With r2SCAN+U, we obtain for LN-type ZnTiO3 a four-phonon contribution to the total scattering rate of heat-carrying phonons at room temperature (BTE, r2SCAN+U) of 11.7 %.
Calculations on Ni2Mn3O8 [R-3m] (temperature: 300) with r2SCAN+U yield a four-phonon contribution to the total scattering rate of heat-carrying phonons at room temperature (BTE, r2SCAN+U) of 3.6 % and a thermal-conductivity-weighted median phonon mean free path Λ_50 at room temperature (Boltzmann transport, r2SCAN with Hubbard U) of 54.1 nm.
Calculations on popovite (Cu5O2(AsO4)2) (temperature: 300) with r2SCAN+U yield a four-phonon contribution to the total scattering rate of heat-carrying phonons at room temperature (BTE, r2SCAN+U) of 19.2 % and a thermal-conductivity-weighted median phonon mean free path Λ_50 at room temperature (Boltzmann transport, r2SCAN with Hubbard U) of 8.6 nm.
With r2SCAN+U, we obtain for MnPd3O6 [P2/m] (temperature: 300) a four-phonon contribution to the total scattering rate of heat-carrying phonons at room temperature (BTE, r2SCAN+U) of 3.4 % and a thermal-conductivity-weighted median phonon mean free path Λ_50 at room temperature (Boltzmann transport, r2SCAN with Hubbard U) of 60.2 nm.
Calculations on Co2Ge3O8 [Pmn21] (temperature: 300) with r2SCAN+U yield a four-phonon contribution to the total scattering rate of heat-carrying phonons at room temperature (BTE, r2SCAN+U) of 3.5 % and a thermal-conductivity-weighted median phonon mean free path Λ_50 at room temperature (Boltzmann transport, r2SCAN with Hubbard U) of 54.8 nm.
Calculations on TiV2O4 [Cmmm] (temperature: 300) with r2SCAN+U yield a four-phonon contribution to the total scattering rate of heat-carrying phonons at room temperature (BTE, r2SCAN+U) of 12.0 % and a thermal-conductivity-weighted median phonon mean free path Λ_50 at room temperature (Boltzmann transport, r2SCAN with Hubbard U) of 21.6 nm.
With r2SCAN+U, we obtain for Ca2TaMoO6 [P21/c] (temperature: 300, grain: 50) a four-phonon contribution to the total scattering rate of heat-carrying phonons at room temperature (BTE, r2SCAN+U) of 6.6 %, a thermal-conductivity-weighted median phonon mean free path Λ_50 at room temperature (Boltzmann transport, r2SCAN with Hubbard U) of 39.3 nm and a proportion of r2SCAN+U κ_lat remaining with grain-boundary scattering in 50 nm grains at room temperature of 57.8 %.
Calculations on LiNiVO4 [P4322] (temperature: 300) with r2SCAN+U yield a four-phonon contribution to the total scattering rate of heat-carrying phonons at room temperature (BTE, r2SCAN+U) of 4.4 % and a thermal-conductivity-weighted median phonon mean free path Λ_50 at room temperature (Boltzmann transport, r2SCAN with Hubbard U) of 32.8 nm.
With r2SCAN+U, we obtain for ilmenite-type NiTiO3 (temperature: 300, grain: 1) a four-phonon contribution to the total scattering rate of heat-carrying phonons at room temperature (BTE, r2SCAN+U) of 4.0 % and a thermal-conductivity-weighted median phonon mean free path Λ_50 at room temperature (Boltzmann transport, r2SCAN with Hubbard U) of 65.6 nm.
With r2SCAN+U, we obtain for RbCrV2O7 [P21/c] (temperature: 300) a four-phonon contribution to the total scattering rate of heat-carrying phonons at room temperature (BTE, r2SCAN+U) of 17.2 % and a thermal-conductivity-weighted median phonon mean free path Λ_50 at room temperature (Boltzmann transport, r2SCAN with Hubbard U) of 3.9 nm.
With r2SCAN+U, we obtain for MnV2O5 [Cmcm] (temperature: 300) a four-phonon contribution to the total scattering rate of heat-carrying phonons at room temperature (BTE, r2SCAN+U) of 22.2 % and a thermal-conductivity-weighted median phonon mean free path Λ_50 at room temperature (Boltzmann transport, r2SCAN with Hubbard U) of 14.8 nm.
With r2SCAN+U, we obtain for Al2MoO6 [P42/mnm] a four-phonon contribution to the total scattering rate of heat-carrying phonons at room temperature (BTE, r2SCAN+U) of 4.1 %.
Calculations on beta-Al2TiO5 with r2SCAN+U yield a four-phonon contribution to the total scattering rate of heat-carrying phonons at room temperature (BTE, r2SCAN+U) of 8.1 %.
With r2SCAN+U, we obtain for MgMn2Ga2O8 [Imm2] (temperature: 300) a four-phonon contribution to the total scattering rate of heat-carrying phonons at room temperature (BTE, r2SCAN+U) of 2.4 % and a thermal-conductivity-weighted median phonon mean free path Λ_50 at room temperature (Boltzmann transport, r2SCAN with Hubbard U) of 123.4 nm.
Calculations on Li2Fe3F8 [P4332] (temperature: 300, grain: 20) with r2SCAN+U yield a four-phonon contribution to the total scattering rate of heat-carrying phonons at room temperature (BTE, r2SCAN+U) of 7.5 % and a thermal-conductivity-weighted median phonon mean free path Λ_50 at room temperature (Boltzmann transport, r2SCAN with Hubbard U) of 36.8 nm.
With r2SCAN+U, we obtain for MgAl2O4 spinel [Fd-3m] a four-phonon contribution to the total scattering rate of heat-carrying phonons at room temperature (BTE, r2SCAN+U) of 2.5 %.